Within hybrid DFT (HSE06), CoCr2SnO6 (R3, rhombohedral) is found to have a largest local spin magnetic moment μ_spin of 2.900 μ_B.
Fe3As2O8 (P-1) (+2% biaxial strain in the (001) plane, other dimensions held) was studied in HISS, where its largest local spin magnetic moment μ_spin equals 3.566 μ_B.
Mg3NiO4 (Cmmm, orthorhombic) was studied in PBEsol+SOC, where its largest local spin magnetic moment μ_spin equals 1.532 μ_B and its magnitude of the largest atomic orbital magnetic moment equals 0.135 μ_B.
Within DFT (r2SCAN), chromium(II) diphosphate (P2_1/c, monoclinic) (using the Co2P2O7 cell parameters) is found to have a largest local spin magnetic moment μ_spin of 3.738 μ_B.
copper metasilicate (Pmma, orthorhombic) (-2.4% (001) biaxial strain, out-of-plane dimension fixed) was studied in PBEsol+D3(BJ) (remark: not the ground state), where its largest local spin magnetic moment μ_spin equals 0.629 μ_B.
Within DFT (r2SCAN), MgCoC4N4Se4 (I-4, tetragonal) is found to have a largest local spin magnetic moment μ_spin of 2.553 μ_B.
KCuGaF6 (C2) was studied in BEEF-vdW, where its largest local spin magnetic moment μ_spin equals 0.718 μ_B.
Within hybrid DFT (HSE06), FeIn2 (Fddd, orthorhombic) (remark: not the ground state) is found to have a largest local spin magnetic moment μ_spin of 2.942 μ_B.